[PBEsol on HSE06 geometries] AlN, defect pair of a Li substitutional on Al and a S substitutional on N, charge +2, spin 3/2, about C3v symmetry, nucleus: Al with 4 N at 1.87 to 1.89 Å, 1.89 Å from the atom with the most spin, mean of 6 alike (remark: the ground state is unsure; the isotropic part lacks core polarization): isotropic ²⁷Al hyperfine coupling a = -7.64 MHz, axial ²⁷Al hyperfine coupling b (A∥ = a + 2b) = 0.28 MHz